Compound  System  Method  Remark  Result
amorphous In-Zn oxide (In:Zn = 5:1)  O atom (of a hydroxyl; neighbours In at 2.26 Å (which has 6 O), In at 2.30 Å (5 O), In at 2.33 Å (6 O); H at 1.007 Å; 1.01 Å from the defect) at interstitial H (charge +1; as a hydroxyl; nearest metals In at 2.6 Å, In at 2.7 Å, In at 2.8 Å, In at 2.9 Å and In at 3.0 Å)  r²SCAN  such values missed their lab check; a learned potential made the glass; the sign means little, as η is near 1  NQCC C_Q for ¹⁷O -2.82 MHz; η (EFG) 0.91
amorphous In2O3  O atom (bonded to 4 In; 3.10 Å from the defect) at an O vacancy (charge +2; the missing O was bonded to 3 In; nearest metals In at 2.2 Å, In at 2.3 Å, In at 2.4 Å, In at 3.1 Å and In at 3.2 Å)  HSE06 on r2SCAN geometries  such values missed their lab check; a learned potential made the glass  NQCC C_Q for ¹⁷O -2.73 MHz
amorphous Ga-Zn oxide (Ga:Zn = 1:1)  O atom (bonded to 2 Ga and 2 Zn; 3.11 Å from the defect) at interstitial H (charge -1; as H on metal; nearest metals Zn at 1.7 Å, Zn at 1.7 Å, Ga at 3.1 Å, Ga at 3.2 Å and Ga at 3.4 Å)  LAK on r2SCAN geometries  such values missed their lab check; a learned potential made the glass; usually not the lowest form at this charge  NQCC C_Q for ¹⁷O 3.34 MHz
amorphous In-Ga oxide (In:Ga = 2:1)  O atom (bonded to 3 In; 2.94 Å from the defect) at an O vacancy holding one H (charge +1; as H on metal; the missing O was bonded to 2 In and 1 Ga; nearest metals Ga at 1.9 Å, In at 2.1 Å, In at 2.4 Å, Ga at 3.0 Å and In at 3.1 Å)  r²SCAN  such values missed their lab check; a learned potential made the glass  NQCC C_Q for ¹⁷O 6.30 MHz; η (EFG) 0.69